reaction Ir(acac)(CO)2* → Ir(CO)2* + acac* on Ir(111) precovered with 7.4 Si per nm², 1.61 nm² cell, acac: acetylacetonate by rev-vdW-DF2 (remark: this method missed its lab check on clean surfaces' barriers) -> activation barrier relative to the adsorbed reactant 0.58 eV, ETS − E(gas-phase reactant) -1.47 eV, ΔEa,app (covered − clean), with gas-phase reference states 0.36 eV
TaSi2(10-10) surface (space group P6422), outer planes as cut: Si2/Ta/Si2/Si at depths of 0.0/0.7/1.3/2.0 Å by optB88-vdW//rev-vdW-DF2 (remark: not checked against measurements) -> WF 4.83 eV; vs lab value: TaSi2 (P6222): work function = 4.71 eV (298 K)
[In(C2H5O7P2)(OH)(H2O)3]⁻(aq), octahedral, singlet, ligand bound by 2 phosphoryl O, protonated at alcohol O and phosphoryl O; ligand, in any protonation state: 1-hydroxyethane-1,1-diphosphonate by B3LYP-D4/C-PCM with no outer waters -> shortest bond length from In to the ligand's phosphoryl O 2.137 Å, longest bond length from In to the ligand's phosphoryl O 2.201 Å, In–O(hydroxide) bond distance 2.060 Å, length of the shortest In–OH₂ bond 2.255 Å, length of the longest indium–water bond 2.290 Å
OSG network (SiCOH) of composition Si32C16O48H32 whose bridging units are 25% CH2, one NH3 molecule, at the transition state in the bottleneck of one cell, centered 0.84 Å from the nearest atom of the unperturbed glass, shortest contact H···H 1.97 Å by r2SCAN+rVV10 (remark: the glass is a bond-switching model; what the saddle joins is unconfirmed; a lower path may be missing; the top is approximate, as no saddle converged) -> net AIM charge on the molecule 0.02 e, longest molecular bond length 1.019 Å, maximum displacement d_max of any glass atom 2.01 Å, glass strain energy 0.74 eV
non-crystalline Y2Si2O7, reaction Si-O + H2O → Si-OH + H-O of one molecule with one Si-O bond, for cleavage of an individual 1.62 Å Si–O bond chosen for a low-lying transition state, target Si bearing 4 O, departing O shared by 1 Si and 2 Y at 94° and 126° to that bond by r2SCAN on r2SCAN+rVV10 geometries (remark: barely checked against measurements; a learned potential made the glass; other bonds change too; probably about 0.2 eV too low, to judge by coupled cluster on molecules; the search is unsure in glasses with a metal; the attacked bond doesn't fully break) -> energy of the transition state with respect to the separated reactants (free molecule and glass) 0.47 eV
ZrC (space group Fm-3m), vacancy-mediated migration of Ru, on the Zr sublattice, in a pair with one Zr vacancy by RPBE on r2SCAN geometries (remark: the same calculation in r2SCAN missed its lab check; a lower resting form isn't counted; a lower path may be missing) -> Q at fixed vacancy concentration 2.41 eV
a-In–Ga–Zn–O with cation ratio In:Ga:Zn = 5:1:3, In atom (neighbours O at 2.09, 2.09, 2.10 and 2.14 Å; nearest metal In at 3.01 Å; 2.12 Å from the defect) at an O vacancy (charge +1; the missing O was bonded to 4 In; nearest metals In at 1.9 Å, In at 2.1 Å, In at 2.1 Å, In at 2.5 Å and Zn at 3.2 Å) by LAK on r2SCAN geometries (remark: not checked against measurements; a learned potential made the glass; the structure isn't a minimum in HSE06; it may ionize in a larger cell; the isotropic part lacks core polarization; this form is never the stable one in HSE06) -> A_iso(¹¹⁵In) 517 MHz, ¹¹⁵In HFCC (smallest-magnitude principal component) 479 MHz, intermediate-magnitude principal value of the ¹¹⁵In hyperfine tensor 481 MHz, largest-magnitude principal value of the ¹¹⁵In hyperfine tensor 590 MHz
a-In–Ga–Zn–O with cation ratio In:Ga:Zn = 1:3:2, O atom (bonded to 2 Ga and 1 Zn; 2.77 Å from the defect) at interstitial H (charge -1; as H on metal; nearest metals Zn at 1.6 Å, Ga at 2.2 Å, Zn at 2.7 Å, Ga at 2.9 Å and In at 3.0 Å) by LAK on r2SCAN geometries (remark: such values missed their lab check; a learned potential made the glass; usually not the lowest form at this charge) -> C_Q (e²qQ/h) of ¹⁷O 3.84 MHz